Computed values

Formula  Space group  Case  Method  Result
L12 Rh<sub>3</sub>V  -  (311) facet, thickness t = 5.7 Å  r2SCAN+D3(BJ)  density of states within about 0.2 eV of the Fermi energy 1.023 states/eV per atom
Pt2B  P63/mmc  -  DFT-r2SCAN  density of states within about 0.4 eV of the Fermi energy 0.471 states/eV per atom
GaIn<sub>6</sub>N<sub>7</sub>  Imm2  neutral interstitial oxygen atom, supercell size: 28 atoms  DFT-r2SCAN  maximum host-atom displacement Δr<sub>max</sub> 0.634 Å
SnBeLi<sub>2</sub>  F-43m  -  DFT-HSE06  cell parameter a 6.167 Å; mass per unit volume 4.011 g/cm³; average nearest-neighbor distance ⟨d<sub>NN</sub>⟩ 2.670 Å; mean separation ⟨d⟩ between tin and its 8 closest neighbors 2.670 Å
ordered Cd<sub>0.5</sub>Hg<sub>0.5</sub>S  I-42d  (110) facet, thickness t = 6.2 Å  optB88-vdW  ionization potential (IP) 5.8 eV
Y2CrCo2Al  C2/m  -  TASK  net magnetization 0.9 Bohr magnetons per atom
InPd<sub>2</sub>  Pnma  platinum-on-palladium substitution (site 1 of 2), substitution level 1/16  DFT-PBEsol  substitutional energy 0.2 eV
ScAlInTe4  Imma  -  PET-MAD-S 1.6 (machine-learned potential)  V/N 31 A^3/atom